| Compound | System | Method | Remark | Result |
|---|---|---|---|---|
| gaseous AlMe2(iPr-amd) | name: (N,N'-diisopropylacetamidinato)dimethylaluminium | ωB97M-V//ωB97X-D3(BJ) | not checked against measurements; the ion is at best metastable | vertical detachment energy of the anion 0.49 eV |
| gaseous Ge(OH)(iPr-amd) | name: (N,N'-diisopropylacetamidinato)(hydroxo)germanium | r²SCAN-D4//ωB97X-D3(BJ) | not checked against measurements; the ion is at best metastable | VDE of the anion after isomerisation 1.14 eV |
| gaseous Co(CF3)(CO)3 | name: tricarbonyl(trifluoromethyl)cobalt | r²SCAN-D4//ωB97X-D3(BJ) | not checked against measurements | vertical detachment energy of the anion 3.21 eV |
| gaseous OsO3F2 | name: difluorotrioxoosmium | ωB97M-V//ωB97X-D3(BJ) | not checked against measurements; unsure, as CCSD(T) disagrees; the double hybrid and the other functionals disagree | vertical detachment energy of the anion 4.56 eV |